* CsRb2LuF6 (P21/c): r²SCAN calculated minimum vertical gap between the valence and conduction bands 5.83 eV
* Na2CuVS4 (P-42m): r2SCAN+rVV10 calculated minimum vertical gap between the valence and conduction bands 1.72 eV
* MgZnSbN3 (P21): HSE calculated minimum vertical gap between the valence and conduction bands 2.17 eV
* Sr(SH)2 (R-3m): r²SCAN calculated minimum vertical gap between the valence and conduction bands 3.98 eV
* CsAg3O2 (P-3m1): HSE calculated minimum vertical gap between the valence and conduction bands 2.72 eV
* cinnabar-type mercury(II) oxide: HSE calculated minimum vertical gap between the valence and conduction bands 2.61 eV
* Hg4As2ICl (Pmma): HSE calculated minimum vertical gap between the valence and conduction bands 1.35 eV
* ordered As2Te1.5S1.5 (P21): r2SCAN+rVV10 calculated minimum vertical gap between the valence and conduction bands 1.53 eV
* monoclinic GaTe (C2/m): HSE calculated minimum vertical gap between the valence and conduction bands 1.70 eV; vs observed: band gap 1.7 eV (monoclinic)
* Li2NbO3 (C2/m): r²SCAN calculated minimum vertical gap between the valence and conduction bands 1.21 eV
* Li2Be(CN2)2 (I-42d): HSE calculated minimum vertical gap between the valence and conduction bands 5.58 eV, density 1.54 g cm⁻³, energy relative to the most stable decomposition products 11 meV atom⁻¹
* Ga4SiS4 (I-4): HSE calculated minimum vertical gap between the valence and conduction bands 3.14 eV